First-principles data

With LAK with a full core hole on r2SCAN geometries, we obtain for an O atom (neighbours In at 2.12 Å (which has 4 O), Ga at 2.12 Å (6 O), In at 2.13 Å (6 O), In at 2.42 Å (6 O); 2.21 Å from the defect) at an O vacancy (charge +2; the missing O was bonded to 3 In and 1 Ga; nearest metals In at 2.1 Å, Ga at 2.3 Å, In at 2.5 Å, In at 3.0 Å and Ga at 3.3 Å) in amorphous InGaZnO4 (smeared by 1 eV, energy axis anchored to the peak position measured for ZnO) (remark: not checked against measurements; a learned potential made the glass; includes a lasting rearrangement of the glass) a cross section at the 1st of 2 maxima in the O K-edge NEXAFS spectrum of 0.97 Mb and a maximum cross-section σ_max of O K-edge absorption peak 2 of 2 of 0.46 Mb.